We ran r²SCAN on Ti3Mo13 [Amm2] and found that its near-Fermi-level density of states (DOS, window half-width ≈ 0.4 eV) is 0.608 states/eV per atom.